First-principles data

When RhNiAg4 (space group Pmmm, No. 47) is calculated with BLYP, the N(E) within ~0.2 eV of EF is 0.761 states/eV per atom, the electron spin polarization in an energy window around EF is -19.09 % and the maximum local spin moment is 0.449 μB.
We ran PET-OMat-S+D3(BJ) (machine-learned potential) on Bi3S3O2 (space group I4/mmm, No. 139) (ε_biax = +2.4% in the (001) plane, all other strains zero) and found that its strain energy per atom is 14.91 meV atom⁻¹ and its half-trace of the in-plane stress tensor (compression negative) is 4.565 GPa.
We ran WC on Mg3CdO4 (space group P3m1, No. 156) and found that its directionally averaged hole effective mass (harmonic mean) is 1.058 m_0.
We ran GGA-PBEsol on Pd3O8 (space group R-3, No. 148) and found that its N(E) within ~0.4 eV of EF is 0.512 states/eV per atom, its elastic stiffness constant C11 is 204.8 GPa, its elastic stiffness constant C12 is 140.3 GPa, its elastic stiffness constant C13 is 84.44 GPa, its elastic stiffness constant C33 is 168.4 GPa and its elastic stiffness constant C44 is 3.01 GPa.